{"formula": "the reaction Ti(cyclo[CCHCHCHCH])(CH3)2(Cp)* → Ti(CH3)2(Cp)* + cyclo[CCHCHCHCH]* on Si/Ti-terminated C54-TiSi2(131) (axes a < b < c)", "xc": "rev-vdW-DF2", "Ti-C distance in the transition state (breaking bond) [Å]": 3.23, "magnitude of the transition state's imaginary frequency (rigid slab) [cm-1]": 35, "net Bader charge on the adsorbate in the transition state [e]": -0.71, "zero-point correction to the forward barrier [eV]": -0.10}